Task: estimate the r2SCAN meta-GGA result for monoclinic AuNb₂Ta₆ (#12).
Answer: Au quadrupolar coupling constant C_Q (absolute value) 52.1 MHz and highest zero-field quadrupole resonance frequency of the Au nuclei 26.0 MHz

Task: estimate the r2SCAN+U+rVV10 result for triclinic MnHg₂KCl₈ (#2).
Answer: electric field gradient V_zz at Hg 18.0 ×10²¹ V/m² and asymmetry parameter of the electric field gradient at Hg 0.49

Q: What does r2SCAN+U give for szomolnokite (FeSO₄·H₂O) (#15) (for T = 300 K)?
A: The wavenumber below which modes carry 50% of the heat in a polycrystal with 100 nm grains is 72 cm⁻¹.

Task: estimate the HSE06 hybrid DFT result for the Cl_N defect in melt-quenched amorphous O₀.₄₅₄₅Si₀.₃₆₃₆N₀.₁₈₁₈ (remark: this method missed its lab check in oxides; a learned potential made the glass; HSE06 spreads holes too much in silica; only 3 of 6 sites gave a value).
Answer: std. dev. over sites, vertical level vs. VBM, +2 → +1 0.41 eV

Task: estimate the r2SCAN + spin-orbit coupling result for tetragonal ZnPt₄Ni₃ (#139).
Answer: Pt orbital moment for magnetization along the c axis 0.065 μB and Pt orbital magnetic moment (spin quantization axis along a) 0.084 μB

Q: What does r2SCAN meta-GGA give for the 193Ir nuclear gamma resonance (NGR) spectrum of tetragonal IrOsCsP₂ (#119)?
A: The QS(Ir) is 3.75 mm/s, the electric field gradient V_zz at Ir is 24.3 ×10²¹ V/m² and the asymmetry parameter of the electric field gradient at Ir is 0.00.

Q: What does r2SCAN+rVV10 give for GaN (111)A (F4̄3m) covered by Tm₂O₂S (0001) (P3̄m1)?
A: The ideal work of separation (W_sep) is 2.56 J m-2, the minimum interfacial distance is 1.91 Å and the interfacial dipole is 1.39 eV.

Q: What does r2SCAN+rVV10 give for Pnma SrZrO3(001) on Ia-3d Y3Al5O12(110)?
A: The ideal work of separation (W_sep) is 2.07 J m-2 and the interfacial dipole is 0.02 eV.

Q: What does HSE06 hybrid DFT give for UIrS4 (P2/m)?
A: The computed E_g (1L) is 2.21 eV.

Q: What does r2SCAN meta-GGA give for Mg8IrAg2 (Immm)?
A: The electric field gradient V_zz at Ir is 9.12 ×10²¹ V/m², the asymmetry parameter of the electric field gradient at Ir is 0.90, the Ir quadrupolar coupling constant C_Q (absolute value) is 180 MHz, the highest zero-field quadrupole resonance frequency of the Ir nuclei is 101 MHz and the electric field gradient V_zz at Ag is 1.69 ×10²¹ V/m².

Task: estimate the r2SCAN meta-GGA result for Mn3Br7Cl (P3m1).
Answer: Curie temperature T_C 181 K, magnetic ordering temperature in the mean-field approximation 220 K, paramagnetic Curie temperature θ_p 220 K, bandwidth of spin-wave excitations 38 meV, stiffness constant D in the magnon dispersion E = Dq² 160 meV Å² and exchange stiffness constant A_ex 2.9 pJ/m

Task: estimate the r2SCAN meta-GGA result for orthorhombic Ga₃PtSc₂ (#25).
Answer: electric field gradient V_zz at Pt 36.5 ×10²¹ V/m² and asymmetry parameter of the electric field gradient at Pt 0.20

Task: estimate the r2SCAN+rVV10 result for K2Ho2US6 (C2/m).
Answer: U-site m_spin magnitude (incl. SOC, excl. 4f moments) 1.77 μB

Q: What does r2SCAN meta-GGA give for Ni on SiGe(110)?
A: The interfacial energy per unit area (γ_int) is -0.85 J m-2.

Task: estimate the r2SCAN+rVV10 shifted to the HSE06 gap result for AgSeO3 (C2/m).
Answer: index of refraction at 589 nm 1.66

Task: estimate the r2SCAN meta-GGA result for rhombohedral Ga₄Pt₂PdBa (#166).
Answer: Pd quadrupolar coupling constant C_Q (absolute value) 3.08 MHz, highest zero-field quadrupole resonance frequency of the Pd nuclei 0.925 MHz, electric field gradient V_zz at Pt 3.90 ×10²¹ V/m² and asymmetry parameter of the electric field gradient at Pt 0.00

Task: estimate the r2SCAN + spin-orbit coupling result for orthorhombic SnSrOTe (#62).
Answer: intrinsic thermopower at 600 K 31 uV/K

Q: What does r2SCAN + spin-orbit coupling give for n-type carriers in monoclinic VTaO₅ (#14)?
A: The thermopower S with 1e+21 carriers/cm³ at 300 K is -16 uV/K.

Task: estimate the r2SCAN meta-GGA result for orthorhombic FeCrHf (#74).
Answer: paramagnetic Curie temperature θ_p -423 K

Task: estimate the r2SCAN meta-GGA result for Sr3Pt2Al2 (Pbcm).
Answer: electric field gradient V_zz at Pt 31.4 ×10²¹ V/m² and asymmetry parameter of the electric field gradient at Pt 0.61

Q: What does HSE06 + spin-orbit coupling give for orthorhombic Ca₅Te₄Se (#71)?
A: The Seebeck coefficient S (undoped, DOS scattering, 900 K) is 65 uV/K.

Task: estimate the r2SCAN meta-GGA result for LaIrC (P42/mmc).
Answer: hyperbolic window width 0.00 eV

Task: estimate the r2SCAN + spin-orbit coupling result for Ba2GeAs2 (P21/c) (remark: The undoped crystal's own electrons and holes change the coefficient by 10 μV/K or more up to 10¹⁸ per cm³ at 600 K and up to 10¹⁹ at 900 K, and the second set's often at heavier doping and lower temperature too. Those values, of which some even have their sign reversed, hang on the gap, and on giving electrons and holes the same relaxation time. r2SCAN usually makes a gap too narrow. HSE06 gives these bands a gap of 0.91 eV).
Answer: undoped electrical conductivity over relaxation time at 300 K 5.8e-06 ×10¹⁸ per Ω m s

Q: What does r2SCAN meta-GGA give for tetragonal AuPdCa₂N (#123)?
A: The visible light transmittance of a 10 nm film is 39 %.